Calculated properties

According to r²SCAN, Pb on In's site in bixbyite In2O3 [Ia-3] (on the 24d site with 6 O neighbours at a mean 2.19 Å) has a net atomic charge of Pb from Bader analysis, defect charge state +1 of 2.13 e. According to r²SCAN, Pb at the Al position (PbAl) in B3 AlAs has a net atomic charge of Pb from Bader analysis, defect charge state +1 of 0.61 e. At the r²SCAN level, Pb at the Zn position (PbZn) in rhombohedral GaInZnO4 [No. 160] shows a net atomic charge of Pb from Bader analysis, defect charge state +2 of 2.08 e, a net atomic charge of Pb from Bader analysis, defect charge state +1 of 1.68 e and a net atomic charge of Pb from Bader analysis, defect charge state 0 of 1.38 e. According to r²SCAN, Pb at the C position (PbC) in 4H-SiC [No. 186] (site 2b, first coordination shell 4 × Si, average site–Si distance 1.88 Å) has a net atomic charge of Pb from Bader analysis, defect charge state +1 of -1.28 e and a net atomic charge of Pb from Bader analysis, defect charge state 0 of -1.71 e. According to r²SCAN, Pb at the Ga position (PbGa) in alpha-Ga2O3 has a net atomic charge of Pb from Bader analysis, defect charge state +1 of 2.20 e, a net atomic charge of Pb from Bader analysis, defect charge state 0 of 1.74 e and a net atomic charge of Pb from Bader analysis, defect charge state -1 of 1.39 e.